Calculated properties

Formula, Space group, System, Theory, Remark, Result
NbGaF6, #149, "biaxial ε∥ = -0.8%, (0001) plane", DFT (r2SCAN), doubtful: it relaxed to a cell whose proportions differ from the given one's by over 8%, lowest ω_opt(Γ) (< 0 if imaginary) -56.99 cm^-1; ⟨ε∞⟩ 2.555; orientationally averaged refractive index in the long-wavelength limit 1.598; birefringence (ne − no) 0.071
CdHfN2, #166, "biaxial ε∥ = +1.6%, (0001) plane", hybrid DFT (HSE06), -, volume 12.8 Å3/atom